DFT results

compound	space group	system	theory	remark	result	measured
InGaAl2O6	R3m	Mg substituting for Ga, 1 in 4	DD-RSH-CAM	-	calculated E_LUMO − E_HOMO 3.189 eV; net spin magnetisation per cell 1 Bohr magnetons; maximum spin magnetic moment on a single atom 0.784 Bohr magnetons	-
HfCuAl2	P4/mmm	Ti substituting for Hf, 1 in 8	DFT-r2SCAN	-	a-axis lattice constant 3.995 angstrom; lattice constant c 3.927 angstrom; average distance from the dopant site to its 12 nearest neighbors 2.771 angstrom; change in average atomic volume -1.037 %	-
BaSnO3	C2/c	(010) surface, 10.4 Å film	BLYP	-	VBM depth below vacuum 3.57 eV	BaSnO3 (Pm-3m): ionisation energy = 7.01 eV
tetragonal Ag2CuSn	P4/mmm	neutral Cu_Sn center, 32-atom cell, μ_i = μ_i(pure element)	PET-MAD-S 1.6 (machine-learned potential)	-	defect formation energy 0.35 eV	-
(10-10)-oriented hexagonal WCo surface	P63/mmc	12.4 Å slab	DFT-HSE06	-	calculated bandgap 0.00 eV	-
rhombohedral Cu3TaSSe3	R3m	-	DFT-PBEsol	-	average volume per atom 21.5 Å3/atom	-
tetragonal HfRh2Zn	P4/mmm	-	rev-vdW-DF2	-	density of states within about 0.4 eV of the Fermi energy 0.181 states/eV per atom	-
(10-10)-oriented hexagonal YScPt surface	P-62m	18.3 Å slab	PET-OMAD-S (machine-learned potential)	-	surface energy γ 1.23 J/m²	-
orthorhombic Ca2MgCu3Sn4	C222	Ni_Cu center (8-fold site), 1 of 9 replaced	optB88-vdW	-	density of states within about 0.4 eV of the Fermi energy 0.383 states/eV per atom	-
rhombohedral Pb7Se6Te	R-3m	neutral Se_Pb center (site 3 of 4), 42-site supercell	DFT-HSE06	-	calculated maximum gap around the Fermi energy 0.456 eV; calculated E_LUMO − E_HOMO 0.456 eV; net spin magnetisation per cell 2 Bohr magnetons; maximum spin magnetic moment on a single atom 0.636 Bohr magnetons	-
orthorhombic Fe2Co5Ge	Pbam	-	DFT-PBEsol	-	magnetization M 1.34 μ_B/atom	-
Y2RhGa3	-	(10-10) film, about 14 Å thick (on the ordered crystal's own axes), with Al for the outermost Ga	DFT-r2SCAN	-	electron work function 3.09 eV	-
orthorhombic CuGeO3	Pmma	-	rMS-RPBEl	not the ground state	maximum spin magnetic moment on a single atom 0.000 Bohr magnetons	-
NaRhF6	Fm-3m	(001) surface, 8.3 Å film	DFT-PBEsol	-	surface energy γ 0.08 J/m²	-
Cs2NaNbOF5	I4mm	-	PBEsol+DMFT	-	maximum dynamically screened moment of a d shell in the paramagnetic state 0.978 Bohr magnetons; maximum instantaneous local moment of a d shell 1.470 Bohr magnetons	-
triclinic TiAlBrCl5	P1	-	MACE-MPA-0 (machine-learned potential)	-	isotropic shear modulus μ (Hill approximation) 23.73 GPa; Hill-averaged Young's modulus 55.25 GPa; Γ-point frequency of the computational cell's topmost phonon branch 293.1 1/cm; ν_H 0.164; speed of sound (longitudinal, polycrystalline) 4.484 km/s; polycrystalline transverse sound velocity 2.842 km/s	-
(0 0 1)-oriented scheelite-type KTcO4 surface	-	9.4 Å slab	DFT-HSE06	-	calculated bandgap 4.84 eV	-
hexagonal MgHgI2	P63/mmc	-	DFT (LDA)	doubtful: it relaxed to a cell whose proportions differ from the given one's by over 8%	heat of formation -0.92 eV atom⁻¹	-
(1 1 0)-oriented tetragonal YSc2Pd3 surface	P4/mmm	9.4 Å slab	BEEF-vdW	doubtful: it includes the strain energy of another functional's geometry	surface energy γ 1.11 J/m²	-
trigonal In5GaP2As4	P3m1	neutral V_In center (site 5 of 5), 48-atom cell, μ_i = μ_i(pure element)	DFT-HSE06	doubtful: it includes the strain energy of another functional's geometry	defect formation energy 4.17 eV	-
(1 0 0)-oriented tetragonal Ce2Fe2O3S2 surface	I4/mmm	5.8 Å slab	DFT-PBEsol	-	average nearest-neighbor distance ⟨d_NN⟩ 2.175 angstrom; slab thickness d between the centres of the outermost atoms 4.421 angstrom; shortest nearest-neighbor distance 1.916 angstrom	-
(11-20)-oriented rhombohedral Ga4BAs3Sb2 surface	R3m	8.0 Å slab	MACE-MPA-0 (machine-learned potential)	-	surface energy γ 0.46 J/m²	-
monoclinic NaAsS2	C2/c	-	DFT-PBEsol	-	polycrystalline transverse sound velocity 2.241 km/s; elastic Debye temperature θ_D 265.8 K	-
trigonal TlMnAlF6	P312	neutral Al_i center, 27-site supercell	PBEsol+DMFT	-	maximum dynamically screened moment of a d shell in the paramagnetic state 4.910 Bohr magnetons; maximum instantaneous local moment of a d shell 4.919 Bohr magnetons	-